Calculated properties

formula; symmetry; case; theory; remark; nitrogen-14 hyperfine interaction tensor eigenvalue closest to zero [MHz]; intermediate-magnitude principal value of the ¹⁴N hyperfine tensor [MHz]; ¹⁴N HFC tensor principal value of greatest magnitude [MHz]; part of the ¹⁴N hyperfine constant a_iso due to core-electron spin polarization [MHz]
GaN; -; F_N-Mg_Ga, charge 0, spin 1/2, about C1 symmetry, nucleus: N with 4 Ga at 1.94 to 1.96 Å, 1.96 Å from the atom with the most spin; HSE06 hybrid DFT; this charge is never the stable one; 23.5; 23.6; 32.1; -2.37
h-BN; P6_3/mmc; C_B-V_B, at the measured lattice, charge 0, spin 1, about Cs symmetry, nucleus: N with 1 C at 1.30 Å and 1 B at 1.45 Å, 2.77 Å from the atom with the most spin; HSE06 hybrid DFT; not fully relaxed; 31.6; 32.6; 48.7; -5.23
wurtzite AlN; P63mc; Be on Al's site next to a vacancy of N, charge +1, spin 1/2, about Cs symmetry, nucleus: N with 4 Al at 1.84 to 1.91 Å, 1.84 Å from the atom with the most spin, mean of 2 alike; HSE06 hybrid DFT; -; 4.74; 4.77; 9.46; -1.36
theta-Al2O3; -; N_O-V_Al, charge -3, spin 1/2, on the Al site with 4 O at a mean 1.77 Å and the O site with 3 Al at a mean 1.83 Å, about Cs symmetry, nucleus: N with 2 Al at 1.92 Å, part of the defect and with the most spin; HSE06 hybrid DFT; -; -5.31; -6.05; 115; -40.6
sinoite (Si2N2O); -; N_O-O_N, charge +1, spin 1/2, about C1 symmetry, nucleus: N with 3 Si at 1.70 to 1.74 Å, 2.68 Å from the atom with the most spin; HSE06 hybrid DFT; -; 4.95; 5.04; 14.3; -2.86
hexagonal La2O3; P-3m1; N_O-N_O, charge -1, spin 1/2, on the O site with 6 La at a mean 2.73 Å and the O site with 4 La at a mean 2.39 Å, about Cs symmetry, nucleus: N with 4 La at 2.34 to 2.39 Å, part of the defect, 3.12 Å from the atom with the most spin; HSE06 hybrid DFT; this charge is never the stable one; 0.08; 0.11; 8.75; -2.95
β-Si3N4; P6_3/m; point defect Rh_Si, charge 0, spin 1/2, about Cs symmetry, nucleus: N with 3 Si at 1.72 Å, 4.41 Å from the atom with the most spin; HSE06 hybrid DFT; -; 2.99; 3.07; 5.94; -0.87
InGaZnO4; P2/m; N on O's site next to N on O's site, Ga and Zn ordered in rows, charge +1, spin 1/2, on the O site with 2 Ga and 2 Zn at a mean 1.99 Å and the O site with 2 Ga and 2 Zn at a mean 1.99 Å, about C2h symmetry, nucleus: N with 1 N at 1.39 Å, 1 Ga at 1.85 Å and 2 Zn at 2.27 to 2.29 Å, part of the defect and with the most spin, mean of 2 alike; HSE06 hybrid DFT; -; -4.25; -5.49; 59.7; -21.5
bixbyite In2O3; -; Al_In-N_O, charge +2, spin 1/2, on the In site with 6 O at a mean 2.19 Å, about C1 symmetry, nucleus: N with 1 O at 1.37 Å, 1 Al at 1.91 Å and 1 In at 2.53 Å, part of the defect and with the most spin; HSE06 hybrid DFT; -; -4.76; -7.71; 101; -36.0
ZrSiO4; I41/amd; N on O's site next to P on Si's site, charge +1, spin 1/2, about Cs symmetry, nucleus: N with 1 P at 1.63 Å and 2 Zr at 2.26 to 2.33 Å, part of the defect and with the most spin; HSE06 hybrid DFT; -; -13.1; -14.7; 102; -38.4
cubic Y2O3; Ia-3; Hf_Y-N_O, charge +1, spin 1/2, on the Y site with 6 O at a mean 2.28 Å, about C1 symmetry, nucleus: N with 1 Hf at 2.14 Å and 3 Y at 2.40 to 2.50 Å, part of the defect and with the most spin; HSE06 hybrid DFT; -; -19.1; -20.4; 88.5; -37.0
monoclinic HfO2; -; N_O-Ti_Hf, charge +2, spin 1/2, on the O site with 3 Hf at a mean 2.08 Å, about C1 symmetry, nucleus: N with 1 O at 1.37 Å, 1 Ti at 2.01 Å and 1 Hf at 2.34 Å, part of the defect and with the most spin; HSE06 hybrid DFT; -; -3.68; -8.97; 115; -42.0